Compound  Symmetry  Theory  Incompressibility [GPa]
ZrInSn2  P4/mmm  GGA-PBEsol  81
Mg2ScAg  P4/mmm  GGA-PBEsol  60
LaPtCu₄  P-6m2  GGA-PBEsol  132
Y₃FeSb  Pm-3m  GGA-PBEsol  57
MgInAlO4  R3m  GGA-PBEsol  167
Rb2K2HgP2  R-3m  PET-MAD-S 1.6+D3(BJ) (machine-learned potential)  18
SrAgSi  P6₃/mmc  HSE  53
ZrHfN₂  P-6m2  PET-OMAD-S (machine-learned potential)  236
Ag₃NbSe₂Te₂  Cmm2  GGA-PBEsol  25
InAlSe2  C2/c  r²SCAN  20
Cd₃ZnSTe₃  Amm2  GGA-PBEsol  45
V₃RuN  Pm-3m  GGA-PBEsol  274